Computed values

Calculations on PbO in Fm-3m with DFT (LDA) (remark: doubtful: it includes the strain energy of another functional's geometry) yield a formation enthalpy of -1.10 eV per atom. As measured, PbO (phase not stated) has a formation enthalpy of -1.129 eV/atom (298 K). With MACE-MPA-0 (machine-learned potential), we obtain for cubic NiGeC in No. 216 a formation enthalpy of 0.93 eV per atom. With DFT-PBEsol, we obtain for Eu6CdIn in P-6m2 a formation enthalpy of -0.24 eV per atom. Calculations on hexagonal MoReS₄ in No. 187 with DFT (LDA) yield a formation enthalpy of -0.77 eV per atom. Calculations on orthorhombic Sr₂CrO₄ in No. 69 with DFT-PBEsol (remark: not the ground state; doubtful: it relaxed to a cell whose proportions differ from the given one's by over 8%) yield a formation enthalpy of -2.64 eV per atom. Calculations on GaS in R-3m with r²SCAN+D3(BJ)-ATM yield a formation enthalpy of -0.83 eV per atom. In the lab, GaS (P63/mmc) shows a formation enthalpy of -50 kcal/mol (298 K). With PW91, we obtain for hexagonal TiSeTe in No. 186 (remark: doubtful: it includes the strain energy of another functional's geometry) a formation enthalpy of -0.81 eV per atom. With rev-vdW-DF2, we obtain for monoclinic Hf₂NbTiSi₄ in No. 6 (remark: doubtful: it includes the strain energy of another functional's geometry) a formation enthalpy of -0.72 eV per atom. With MS2, we obtain for tetragonal Cu₂NiO₃ in No. 131 (remark: doubtful: it includes the strain energy of another functional's geometry) a formation enthalpy of -0.77 eV per atom. With MACE-MPA-0 (machine-learned potential), we obtain for Mn2Rh2SbAs3 in Pm a formation enthalpy of -0.33 eV per atom. With WC, we obtain for rhombohedral ordered Al₁.₅Ga₀.₅O₃ in No. 146 (remark: doubtful: it includes the strain energy of another functional's geometry) a formation enthalpy of -2.78 eV per atom. With DFT-PBEsol, we obtain for TaNbSi4 in P2 a formation enthalpy of -0.62 eV per atom. With DFT-PBEsol, we obtain for rhombohedral Mo₂Ti₂CN₃ in No. 160 a formation enthalpy of -1.01 eV per atom. With PBE+D3, we obtain for tetragonal Cd₄Sn₃Pb in No. 121 (remark: doubtful: it includes the strain energy of another functional's geometry) a formation enthalpy of 0.08 eV per atom. With PET-OMAD-S (machine-learned potential), we obtain for tetragonal Sc₂InAlN₄ in No. 123 a formation enthalpy of -1.23 eV per atom. With DFT-PBEsol, we obtain for trigonal Ge₄PbC₃ in No. 156 (remark: doubtful: it includes the strain energy of another functional's geometry) a formation enthalpy of 0.83 eV per atom. Calculations on Pt2Co3AgAl6 in P-3m1 with SCAN (remark: doubtful: it includes the strain energy of another functional's geometry) yield a formation enthalpy of -0.81 eV per atom. With DFT-PBEsol, we obtain for trigonal GaAlNAs in No. 156 a formation enthalpy of -0.26 eV per atom. Calculations on hexagonal MgZnNF in No. 187 with DFT-PBE yield a formation enthalpy of -1.23 eV per atom. Calculations on hexagonal AlVTe₄ in No. 187 with vdW-DF-cx (remark: doubtful: it includes the strain energy of another functional's geometry) yield a formation enthalpy of -0.18 eV per atom. Calculations on Mo4SeTe7 in Pm with vdW-DF-C09 (remark: doubtful: it includes the strain energy of another functional's geometry) yield a formation enthalpy of -0.25 eV per atom. With MACE-MPA-0 (machine-learned potential), we obtain for monoclinic ordered Ta₀.₇₅Nb₀.₂₅C in No. 12 (C2/m ordering, 46% unlike pairs) a formation enthalpy of -0.62 eV per atom. With DFT-PBEsol, we obtain for wurtzite boron arsenide a formation enthalpy of -0.02 eV per atom. Calculations on orthorhombic ZrTa₃Si₄ in No. 25 with DFT-PBE yield a formation enthalpy of -0.29 eV per atom.